Computed values

C14H26Mo2N3NaO17 (space group P1, triclinic) by r²SCAN+U+rVV10 shifted to the HSE06 gap => refractive index n at 33° from [100] (λ = 589 nm) 1.73, refractive index for 589 nm light polarised at an angle of 47° to the b-axis 1.79, 589 nm refractive index for polarization 19° off the c-axis 1.87